DFT results

Formula, Case, Functional, Remark, Result
amorphous Ta2O5 with 4.7 OH per nm², "surface O atom (bonded to H and Ta, and to Hf of the adsorbate; 0.9 Å below the adsorbate-free surface's top heavy atom; one of 2 alike) beside the adsorbed product of the step O-HfCl3* + H2O → O-HfCl2(OH)* + HCl (earlier: HfCl4 binds at O-H and loses Cl as HCl), coverage 0.79 per nm²", r2SCAN+rVV10, "one small patch, and a learned potential made the glass; the surface is metastable, as it has a lower form; the product may have lower forms", oxygen–hydrogen bond length 0.97 Å; oxygen–tantalum bond length 2.09 Å; O(surface)-Hf(adsorbate) bond distance 2.16 Å
a-HfO2 functionalized with OH at 6.7 groups/nm², "surface O atom (bonded to H and 3 Hf; 2.5 Å below the adsorbate-free surface's top heavy atom) beside reacted HCOOH (split into CHO2 (on Hf) and H (on O)), surface coverage 0.84 nm⁻²", r2SCAN+rVV10, "one small patch, and a learned potential made the glass; other products may be lower", oxygen–hydrogen bond length 0.97 Å; distance from O to its nearest bonded Hf neighbour 2.24 Å; longest O–Hf bond 2.40 Å
clean C54-TiSi2(001) slab, "O atom (bonded to H, and to Ti of the surface) of intact adsorbed OH, surface coverage 0.64 nm⁻²", r2SCAN+rVV10, "the thin slab distorts; the surface is metastable, as it has a lower form", oxygen–hydrogen bond length 0.96 Å; O–Ti bond length to the surface 1.82 Å; height h above the top non-H atom of the adsorbate-free slab 2.0 Å
F-terminated amorphous Al2O3 (7.2 F nm⁻²), "O atom (bonded to H and C, and to Al of the surface) of intact adsorbed MeOH, surface coverage 0.90 nm⁻²", r2SCAN+rVV10, "one small patch, and a learned potential made the glass; the surface is metastable, as it has a lower form", oxygen–hydrogen bond length 0.96 Å; oxygen–carbon bond length 1.46 Å; O–Al bond length to the surface 1.93 Å; height h above the top non-H atom of the adsorbate-free slab 0.1 Å
α-cristobalite SiO2(101) surface with 4.9 single silanol groups per nm², "O atom (in C6H20HfN3O3Sn; bonded to H and Sn; accepting an H bond from O) of the adsorbed product of the step Sn-O-H* + Hf(NMe2)4 → Sn-O-Hf(NMe2)3* + HNMe2 (earlier: SnCl4 binds at O-H and loses Cl as HCl, then H2O replaces the grafted group's Cl with OH, releasing HCl (three times)), surface coverage 0.61 nm⁻²", r2SCAN+rVV10, the product may have lower forms, oxygen–hydrogen bond length 0.96 Å; oxygen–tin bond length 2.00 Å; hydrogen-bond distance to the H of the donor O–H group 1.70 Å; height h above the top non-H atom of the adsorbate-free slab 1.2 Å
amorphous InGaZnO4 with 6.9 OH per nm², "surface O atom (bonded to H and Ga, and to Si of the adsorbate; 0.5 Å below the adsorbate-free surface's top heavy atom) beside intact adsorbed SiCl4, coverage 0.86 per nm²", r2SCAN+rVV10, "one small patch, and a learned potential made the glass; the surface is metastable, as it has a lower form; at best metastable, as a reacted form is lower", oxygen–hydrogen bond length 0.97 Å; oxygen–gallium bond length 1.92 Å; O(surface)-Si(adsorbate) bond distance 1.83 Å
clean NiAl(110), "O atom (bonded to H and C, and to Al of the surface) of intact adsorbed EtOH, surface coverage 1.08 nm⁻²", r2SCAN+rVV10, -, oxygen–hydrogen bond length 0.97 Å; oxygen–carbon bond length 1.46 Å; O–Al bond length to the surface 1.98 Å; height h above the top non-H atom of the adsorbate-free slab 2.1 Å
bare Ir(111), "O atom (bonded to H and O) of intact adsorbed H2O2, coverage 0.98 per nm²", r2SCAN+rVV10, "at best metastable, as a reacted form is lower", oxygen–hydrogen bond length 0.99 Å; O-O bond distance 1.46 Å; height h above the top non-H atom of the adsorbate-free slab 3.0 Å
uncovered (111) face of rhodium, "O atom (bonded to H and C, and to Rh of the surface) of intact adsorbed CF3COOH, surface coverage 1.01 nm⁻²", r2SCAN+rVV10, -, oxygen–hydrogen bond length 0.97 Å; oxygen–carbon bond length 1.48 Å; O–Rh bond length to the surface 2.19 Å; height h above the top non-H atom of the adsorbate-free slab 2.1 Å
"CoSi2(111) without adsorbates, its outer trilayer consisting of one Co plane between two Si planes", "O atom (bonded to H and C, and to Si of the surface) of intact adsorbed MeOH, surface coverage 0.91 nm⁻²", r2SCAN+rVV10, -, oxygen–hydrogen bond length 0.97 Å; oxygen–carbon bond length 1.46 Å; O–Si bond length to the surface 1.91 Å; height h above the top non-H atom of the adsorbate-free slab 1.8 Å
"OH/H-terminated Ge(100)-(2×1) (one of each per dimer, all OH on the same side of the dimer row)", surface O atom (bonded to H and Ge; level with the surface's top heavy atom; one of 4 alike), r2SCAN+rVV10, -, oxygen–hydrogen bond length 0.96 Å; oxygen–germanium bond length 1.80 Å
"hydroxylated hexagonal La2O3(0001), with 10.0 OH per nm²", "surface O atom (bonded to H and 2 La, and to Mo of the adsorbate; donating an H bond to O; 0.3 Å below the adsorbate-free surface's top heavy atom) beside the adsorbed product of the step O-H* + MoO2Cl2 → O-MoO2Cl* + HCl, coverage 0.83 per nm²", r2SCAN+rVV10, "one of several forms of this termination; the surface is metastable, as it has a lower form; the product may have lower forms", oxygen–hydrogen bond length 0.97 Å; distance from O to its nearest bonded La neighbour 2.60 Å; longest O–La bond 2.67 Å; O(surface)-Mo(adsorbate) bond distance 2.08 Å; H···O distance of the donated hydrogen bond 2.11 Å
"OH/H-terminated Si(100)-(2×1) (one of each per dimer, all OH on the same side of the dimer row)", "surface O atom (bonded to H and Si, and to Hf of the adsorbate; donating an H bond to O; level with the adsorbate-free surface's top heavy atom) beside intact adsorbed HfBr4, surface coverage 0.85 nm⁻²", r2SCAN+rVV10, -, oxygen–hydrogen bond length 0.99 Å; oxygen–silicon bond length 1.74 Å; O(surface)-Hf(adsorbate) bond distance 2.24 Å; H···O distance of the donated hydrogen bond 1.88 Å
hydroxylated w-ZnO(0001) with a bridging OH coverage of 5.6 nm⁻², "surface O atom (bonded to H and 3 Zn; level with the adsorbate-free surface's top heavy atom) beside the adsorbed product of the step OH* + aniline → NHPh* + H2O, surface coverage 0.92 nm⁻²", r2SCAN+rVV10, the slab has an unscreened polarization field; the product may have lower forms, oxygen–hydrogen bond length 0.96 Å; distance from O to its nearest bonded Zn neighbour 2.06 Å; longest O–Zn bond 2.20 Å
uncovered (0001) face of ruthenium, "O atom (in OH; bonded to H, and to 3 Ru of the surface) of reacted MeSO3H (split into CH3O2S (on Ru) and OH (on Ru)), surface coverage 0.99 nm⁻²", r2SCAN+rVV10, other products may be lower, oxygen–hydrogen bond length 0.96 Å; shortest O–Ru bond length to the surface 2.17 Å; distance from O to the farthest surface Ru atom bonded to it 2.22 Å; height h above the top non-H atom of the adsorbate-free slab 1.6 Å
"Mo(110)-(2×1)-O (θ = 1/2, 3-fold hollow sites)", "O atom (bonded to H and C, and to 2 Mo of the surface) of intact adsorbed iPrOH, surface coverage 0.89 nm⁻²", r2SCAN+rVV10, -, oxygen–hydrogen bond length 0.97 Å; oxygen–carbon bond length 1.49 Å; shortest O–Mo bond length to the surface 2.35 Å; distance from O to the farthest surface Mo atom bonded to it 2.42 Å; height h above the top non-H atom of the adsorbate-free slab 0.9 Å